DFT results

| crystal | symmetry | system | method | DOS within ~0.4 eV of E_F [states/eV per atom] | E(ε) − E(0) [meV/atom] | stress along the uniaxial loading direction (positive for tension) [GPa] |
|---|---|---|---|---|---|---|
| SrInGe | Pnma | +3% uniaxial strain along [100], other dimensions held | PBEsol | 0.357 | 5.264 | 2.296 |